[HISS] hydrogen interstitial (H_i) in amorphous In-Y oxide with In:Y = 5:1, 12 sites able to capture electrons sampled, E_F − E_CBM = 0 (remark: a learned potential made the glass; not checked against measurements): share of sites whose stable charge is +1 = 92 %, share of sites whose stable charge is -1 = 8 %
[hybrid DFT (HSE06)] hydrogen interstitial (H_i) in a-In-Ga-Sn-O with In:Ga:Sn = 4:1:1, 18 sites able to capture electrons sampled, E_F − E_CBM = 0 (remark: a learned potential made the glass; not checked against measurements): share of sites whose stable charge is +1 = 100 %